When rhombohedral CoGe2PtSi2 (R-3m) (using the CoNiGe2Si2 cell parameters) is calculated with PBEsol, the avg. NN distance r_NN is 2.286 Å and the Pt-site bond length averaged over the 8 nearest neighbours is 2.460 Å.